{"formula": "CH3NH2 on θ-CuAl2(101), Al/Cu termination", "xc": "optB88-vdW//rev-vdW-DF2", "remark": "the same calculation in rev-vdW-DF2 missed its lab check", "adsorption energy E_ads (negative = bound) [eV]": -1.06, "formation energy relative to CH4(g), NH3(g) and H2(g) [eV]": -0.03}
{"formula": "RuOF4 adsorbed on Ru(0001) already carrying 5.9 CH3 adsorbates per square nanometre", "case": "simulation cell of 1.02 nm² in the surface plane", "xc": "RPBE//rev-vdW-DF2", "remark": "the same calculation in rev-vdW-DF2 missed its lab check on clean surfaces", "adsorption energy E_ads (negative = bound) [eV]": -2.32, "ΔΔE_ads vs. clean surface (positive = weaker binding) [eV]": 0.67}
{"formula": "MoF5 on Mo(110) with 10.7 preadsorbed O atoms per nm²", "case": "simulation cell of 1.12 nm² in the surface plane", "xc": "optB88-vdW//rev-vdW-DF2", "remark": "the same calculation in rev-vdW-DF2 missed its lab check on clean surfaces; the layer rearranges into a higher form than its reference, and a lower one may exist; an adsorbed state may be short-lived; it may split as it lands; the layer has a lower arrangement that the search missed", "adsorption energy E_ads (negative = bound) [eV]": -1.95, "ΔΔE_ads vs. clean surface (positive = weaker binding) [eV]": 2.14}
{"formula": "C2H4 adsorbed on bare Ni(111)", "case": "coverage 1.20 per nm², intact", "xc": "rev-vdW-DF2", "remark": "the same calculation in r2SCAN+rVV10 missed its lab check", "adsorption energy (negative if bound) [eV]": -1.10}
{"formula": "SiH2I2 adsorbed on the clean GaN(10-10) surface", "case": "1.01 intact molecules per nm²", "xc": "rev-vdW-DF2//r2SCAN+rVV10", "remark": "not checked against measurements; at best metastable, as a reacted form is lower in r2SCAN+rVV10", "adsorption energy (negative if bound) [eV]": -0.89}
{"formula": "IrCl(CO)3 adsorbed on Ir(111) precovered with 21.3 B per nm²", "case": "1.03 nm² cell", "xc": "r2SCAN+rVV10//rev-vdW-DF2", "remark": "the same calculation in rev-vdW-DF2 missed its lab check on clean surfaces; the surface itself rearranges; an adsorbed state may be short-lived; the search may have missed a lower arrangement of the layer", "adsorption energy E_ads (negative = bound) [eV]": -2.71}
{"formula": "Rh(100) with adsorbed AlCl3", "xc": "optB88-vdW//rev-vdW-DF2", "remark": "the same calculation in rev-vdW-DF2 missed its lab check", "adsorption energy E_ads (negative = bound) [eV]": -2.41, "formation energy, ΔE_form, using solid Al, HCl gas and H2 gas as references [eV]": -5.69}
{"formula": "acetylacetone (enol) adsorbed on bare amorphous HfO2", "case": "coverage 0.84 per nm², intact", "xc": "r2SCAN+rVV10", "remark": "not checked against measurements; one small patch, and a learned potential made the glass; at best metastable, as a reacted form is lower in r2SCAN+rVV10", "adsorption energy (negative if bound) [eV]": -2.39}
{"formula": "Ni(dmap)2 adsorbed on Al/Ni-terminated NiAl(110) precovered with 7.3 CH3 per nm²", "case": "1.64 nm² cell, dmap: 1-dimethylamino-2-propoxide", "xc": "optB88-vdW//rev-vdW-DF2", "remark": "the same calculation in rev-vdW-DF2 missed its lab check on clean surfaces", "adsorption energy E_ads (negative = bound) [eV]": -1.08}
{"formula": "OH adsorbate on α-quartz SiO2(0001) with 9.7 F atoms nm⁻²", "case": "0.70 intact molecules per nm²", "xc": "HSE06-D3//r2SCAN+rVV10", "remark": "not checked against measurements", "adsorption energy (negative if bound) [eV]": -0.19}
{"formula": "SiMe3Cl adsorbed on AlN(0001), with OH on three in four of the top Al atoms and H2O on the rest", "case": "1.00 intact molecules per nm²", "xc": "ωB97M-V//r2SCAN+rVV10", "remark": "not checked against measurements; the slab has an unscreened polarization field; the surface is metastable, as it has a lower form", "adsorption energy (negative if bound) [eV]": -0.48}
{"formula": "WCl5 adsorbed at 4.8 CH3 nm⁻² precoverage on the Si-terminated tetragonal WSi2(112) surface", "case": "simulation cell of 1.24 nm² in the surface plane", "xc": "r2SCAN+rVV10//rev-vdW-DF2", "remark": "the same calculation in rev-vdW-DF2 missed its lab check on clean surfaces; an adsorbed state may be short-lived", "adsorption energy E_ads (negative = bound) [eV]": -0.71}